{"formula": "NbOTe", "sg": "Pmmn", "xc": "r2SCAN+rVV10", "volume [Å³/atom]": 20.9}
{"formula": "SrCd2I6", "sg": "P-3m1", "xc": "HSE06+D3", "formation energy [eV/atom]": -1.06}